Computed values

Hg2AuCu (P4/mmm) | rev-vdW-DF2 | mean density of states in a window of roughly ±0.4 eV centred on EF 0.305 states/eV per atom | highest Gamma-point phonon wavenumber of the calculated cell 152.3 1/cm
Hf3ZrAu4Al4 (Imm2) | r²SCAN+D3(BJ) | mean density of states in a window of roughly ±0.4 eV centred on EF 0.490 states/eV per atom | excess enthalpy over a mechanical mixture of P-6m2 ZrAuAl and P-6m2 HfAuAl -0.547 meV atom⁻¹
Mo5S2Se6Te2 (P3m1), same cell size and shape as Hf5S2Se6Te2 | r²SCAN+rVV10 | mean density of states in a window of roughly ±0.4 eV centred on EF 0.575 states/eV per atom | spin polarisation of the electronic states near the Fermi level 90.16 % | maximum spin magnetic moment on a single atom 1.951 Bohr magnetons
Ag4SiGeSeS5 (Cm) | DFT (PBEsol) | mean density of states in a window of roughly ±0.4 eV centred on EF 0.111 states/eV per atom | highest Gamma-point phonon wavenumber of the calculated cell 540.4 1/cm | excess enthalpy over a mechanical mixture of Cm Ag4SiGeSe6 and Cm Ag4SiGeS6 -5.180 meV atom⁻¹
Hf4NbMo (Cmmm) | hybrid DFT (HSE06) | mean density of states in a window of roughly ±0.4 eV centred on EF 0.764 states/eV per atom | highest Gamma-point phonon wavenumber of the calculated cell 218.6 1/cm | excess enthalpy over a mechanical mixture of Cmmm Hf5Mo and Cmmm Nb5Mo 90.41 meV atom⁻¹
TaNb4 (P-1) | DFT (PBEsol) | mean density of states in a window of roughly ±0.4 eV centred on EF 1.392 states/eV per atom | highest Gamma-point phonon wavenumber of the calculated cell 197.6 1/cm
Sc2AsSe (C2/m) | DFT (r2SCAN) | mean density of states in a window of roughly ±0.4 eV centred on EF 0.428 states/eV per atom
CdO (P3221), same cell size and shape as HgO | DFT-LDA | mean density of states in a window of roughly ±0.4 eV centred on EF 0.228 states/eV per atom
Ba2Cu3O5 (Cmmm) | DFT (r2SCAN) | mean density of states in a window of roughly ±0.4 eV centred on EF 0.263 states/eV per atom | highest Gamma-point phonon wavenumber of the calculated cell 569.2 1/cm
BaSrGa2Al2 (P4mm) | DFT (PBEsol) | mean density of states in a window of roughly ±0.4 eV centred on EF 0.363 states/eV per atom
Hf2NbRh6Zn3 (Immm), -2.25% axial strain along [010] at fixed cross-section | r²SCAN+SOC | mean density of states in a window of roughly ±0.4 eV centred on EF 0.400 states/eV per atom
Pt2Pd2Zn (C2/m) | r²SCAN+SOC | mean density of states in a window of roughly ±0.4 eV centred on EF 0.896 states/eV per atom